Simulation summary

When WV2 in Fd-3m is calculated with PBE, the calculated band gap is 0.00 eV.
When rhombohedral InSbI6 in R3 is calculated with vdW-DF-cx, the directional harmonic mean hole mass ⟨1/mh*⟩⁻¹ is 1.053 m_e.
We ran r2SCAN on inverse Heusler Mn2CoAl in F-43m (under biaxial strain of +2.4% in the (001) plane) (remark: doubtful) and found that its lowest optical-branch frequency at the BZ center (negative for an imaginary mode) is 165.0 cm^-1.
When monoclinic TiNbAl6 intermetallic in C2/m is calculated with PET-OMat-S (machine-learned potential), the E_form is -0.41 eV per atom.
We ran HSE06@PBE on tetragonal Ge2SiN4 in I-42d (ε_[100] = -3%, uniaxial) and found that its calculated band gap is 3.94 eV.
We ran r2SCAN+rVV10 on tetragonal lanthanum scandium gallium oxide LaScGa2O6 in I-42m and found that its directional harmonic mean hole mass ⟨1/mh*⟩⁻¹ is 1.047 m_e.
We ran SevenNet-l3i5 (machine-learned potential) on tetragonal Cr2CN in P4/mmm (remark: not the ground state) and found that its volume per atom is 8.8 Å³ per atom.
Experiment gives BaFeF4 (Cmc21) an ordered moment of 4.2 μB (for Fe). We ran r2SCAN on orthorhombic barium iron fluoride BaFeF4 in Cmc21 and found that its highest spin magnetic moment among all atomic sites is 3.680 μB.